| Compound | Space group | Functional | Remark | Result |
|---|---|---|---|---|
| manganese gallium germanide MnGaGe | P4/nmm | CHGNet 0.3.0 (machine-learned potential) | doubtful: it relaxed to a cell whose proportions differ from the given one's by over 8% | volume 16 Å³ per atom |
| NbPd2Au | R-3m | PET-MAD-S 1.6 (machine-learned potential) | - | energy of formation -0.2 eV per atom |
| La3AsOS2 | C2/m | r2SCAN meta-GGA | - | energy of formation -2.5 eV per atom |
| Ag4AlGa3Se8 | C2 | DFT (PBEsol) | - | volume 24 Å³ per atom |